The H–N complex (Hᵢ–N_O) in α-quartz SiO₂ in P3₂21 (charge -1, spin 1/2, about C1 symmetry, nucleus: O with 2 Si at 1.60 to 1.68 Å, 2.73 Å from the atom with the most spin) was studied in hybrid DFT (HSE06) (remark: this charge is never the stable one), where its isotropic ¹⁷O hyperfine coupling a equals -124 MHz, its axial ¹⁷O hyperfine coupling b (A∥ = a + 2b) equals -12.5 MHz, its quadrupole coupling eQVzz/h of ¹⁷O equals -4.98 MHz, its field-gradient asymmetry η equals 0.48, its net spin on the atom (in its Voronoi cell) equals 0.094 electrons and its net s spin on the atom (in its PAW sphere) equals 0.013 electrons.

Within PBEsol on HSE06 geometries, Fe substituting for Si (Fe_Si) in sinoite (Si₂N₂O) (charge -2, spin 2, about C1 symmetry, nucleus: O with 1 Si at 1.56 Å and 1 Fe at 1.88 Å, 1.88 Å from the atom with the most spin) is found to have an isotropic ¹⁷O hyperfine coupling a of -9.21 MHz, an axial ¹⁷O hyperfine coupling b (A∥ = a + 2b) of -1.36 MHz, a quadrupole coupling eQVzz/h of ¹⁷O of -2.15 MHz and a net spin on the atom (in its Voronoi cell) of 0.129 electrons.

Within hybrid DFT (HSE06), an oxygen–aluminum divacancy (Vac_O–Vac_Al) in theta-Al₂O₃ (charge -2, spin 1/2, on the Al site with 4 O at a mean 1.77 Å and the O site with 3 Al at a mean 1.83 Å, about Cs symmetry, nucleus: O with 3 Al at 1.75 to 1.85 Å, 1.85 Å from the atom with the most spin, mean of 2 alike) is found to have an isotropic ¹⁷O hyperfine coupling a of -36.1 MHz, an axial ¹⁷O hyperfine coupling b (A∥ = a + 2b) of -3.24 MHz, a quadrupole coupling eQVzz/h of ¹⁷O of 4.08 MHz, a field-gradient asymmetry η of 0.32, a net spin on the atom (in its Voronoi cell) of 0.033 electrons and a net s spin on the atom (in its PAW sphere) of 0.004 electrons.

An interstitial Mo atom (Moᵢ) in monoclinic HfO₂ (charge +1, spin 1/2, about C1 symmetry, nucleus: O with 4 Hf at 2.15 to 2.40 Å and 1 Mo at 2.20 Å, 2.2 Å from the atom with the most spin) was studied in hybrid DFT (HSE06), where its isotropic ¹⁷O hyperfine coupling a equals -1.07 MHz, its axial ¹⁷O hyperfine coupling b (A∥ = a + 2b) equals -2.36 MHz, its quadrupole coupling eQVzz/h of ¹⁷O equals -2.18 MHz, its field-gradient asymmetry η equals 0.36, its net spin on the atom (in its Voronoi cell) equals 0.021 electrons and its net p spin on the atom (in its PAW sphere) equals 0.005 electrons.

Within r2SCAN on HSE06 geometries, interstitial N in monoclinic ZrO2 in P21/c (charge 0, spin 1/2, about C1 symmetry, nucleus: O with 4 Zr at 2.17 to 2.29 Å, 2.77 Å from the atom with the most spin) (remark: this charge is never the stable one; in a test radical the isotropic part was over 25% off the all-electron value) is found to have an isotropic ¹⁷O hyperfine coupling a of -16.0 MHz and an axial ¹⁷O hyperfine coupling b (A∥ = a + 2b) of -5.25 MHz.

Within PBEsol on HSE06 geometries, N substituting for O (N_O) in ZnGaInO₄ in P2/m (Ga and Zn ordered in rows, charge 0, spin 1/2, on the O site with 2 Ga and 2 Zn at a mean 2.03 Å, about Cs symmetry, nucleus: O with 1 Zn at 2.00 Å and 3 In at 2.15 to 2.16 Å, 2.93 Å from the atom with the most spin) is found to have an isotropic ¹⁷O hyperfine coupling a of -7.89 MHz, an axial ¹⁷O hyperfine coupling b (A∥ = a + 2b) of -5.74 MHz, a quadrupole coupling eQVzz/h of ¹⁷O of 0.21 MHz and a net spin on the atom (in its Voronoi cell) of 0.034 electrons.

Within DD-PBE0 on HSE06 geometries, C on O's site next to a vacancy of O in bixbyite In2O3 in Ia-3 (charge +1, spin 1/2, about C1 symmetry, nucleus: O with 4 In at 2.12 to 2.26 Å, 2.92 Å from the atom with the most spin) (remark: this charge is never the stable one) is found to have an isotropic ¹⁷O hyperfine coupling a of -26.6 MHz, an axial ¹⁷O hyperfine coupling b (A∥ = a + 2b) of -8.78 MHz, a quadrupole coupling eQVzz/h of ¹⁷O of 1.86 MHz and a net spin on the atom (in its Voronoi cell) of 0.049 electrons.

Within PBEsol on HSE06 geometries, Ga on Ti's site in rutile TiO2 in P42/mnm (charge +1, spin 1, about Cs symmetry, nucleus: O with 1 Ga at 2.02 Å and 2 Ti at 2.12 to 2.13 Å, with the most spin, mean of 2 alike) is found to have an isotropic ¹⁷O hyperfine coupling a of -11.1 MHz, an axial ¹⁷O hyperfine coupling b (A∥ = a + 2b) of -43.8 MHz, a quadrupole coupling eQVzz/h of ¹⁷O of -7.73 MHz and a net spin on the atom (in its Voronoi cell) of 0.600 electrons.

The H–vacancy complex (Hᵢ–Vac_Zn) in wurtzite ZnO (charge +1, spin 1, about Cs symmetry, nucleus: O with 4 Zn at 1.95 to 1.99 Å, 3.04 Å from the atom with the most spin, mean of 2 alike) was studied in r2SCAN on HSE06 geometries (remark: in a test radical the isotropic part was over 25% off the all-electron value), where its isotropic ¹⁷O hyperfine coupling a equals -2.58 MHz and its axial ¹⁷O hyperfine coupling b (A∥ = a + 2b) equals -3.82 MHz.

Within PBEsol on HSE06 geometries, a native O interstitial (Oᵢ) in monoclinic Ga₂O₃ (charge +1, spin 1/2, about C1 symmetry, nucleus: O with 3 Ga at 1.84 to 1.96 Å, 2.44 Å from the atom with the most spin) is found to have an isotropic ¹⁷O hyperfine coupling a of -2.87 MHz, an axial ¹⁷O hyperfine coupling b (A∥ = a + 2b) of -3.30 MHz, a quadrupole coupling eQVzz/h of ¹⁷O of 5.14 MHz and a net spin on the atom (in its Voronoi cell) of 0.018 electrons.

Within PBEsol on HSE06 geometries, the H–vacancy complex (Hᵢ–Vac_Ge) in rutile GeO₂ (charge -2, spin 1/2, about Cs symmetry, nucleus: O with 2 Ge at 1.78 Å, 2.79 Å from the atom with the most spin, mean of 2 alike) is found to have an isotropic ¹⁷O hyperfine coupling a of -6.30 MHz, an axial ¹⁷O hyperfine coupling b (A∥ = a + 2b) of -8.49 MHz and a net spin on the atom (in its Voronoi cell) of 0.054 electrons.

Fe on Hf's site in HfZrO4 in Pc (polar orthorhombic phase, Hf and Zr in alternate (001) planes, charge 0, spin 3, about C1 symmetry, nucleus: O with 1 Fe at 2.08 Å, 2 Zr at 2.11 to 2.24 Å and 1 Hf at 2.23 Å, 2.08 Å from the atom with the most spin) was studied in hybrid DFT (HSE06) (remark: a lower, rearranged state exists), where its isotropic ¹⁷O hyperfine coupling a equals -8.25 MHz, its axial ¹⁷O hyperfine coupling b (A∥ = a + 2b) equals -2.47 MHz, its quadrupole coupling eQVzz/h of ¹⁷O equals -1.39 MHz, its field-gradient asymmetry η equals 0.55, its net spin on the atom (in its Voronoi cell) equals 0.101 electrons and its net s spin on the atom (in its PAW sphere) equals 0.006 electrons.